Calculated properties

At the GGA-PBEsol level, BaSrBiF2 in No. 107 shows a volume per atom of 25 Å³/atom.
At the r²SCAN+D3(BJ) level, a Te dopant on a Se site (Te(Se)) (next to 2 Ir and 1 Ni) in IrNiSe4 in No. 12 (1 of 24 replaced) shows a cell length a of 11.87 angstrom, a unit-cell edge length b of 3.638 angstrom, a lattice parameter c of 6.287 angstrom, an average distance from the dopant site to its 3 nearest neighbors of 2.570 angstrom and a change in average atomic volume of 1.260 %.